{"compound": "Ba3P (21-30) surface", "space_group": "P6_3/mcm, No. 193", "method": "r2SCAN+rVV10", "E_vac − E_F [eV]": 2.38}
{"compound": "Co4MnY (11-21) surface", "space_group": "P-6m2, No. 187", "method": "DFT-r2SCAN", "E_vac − E_F [eV]": 3.90}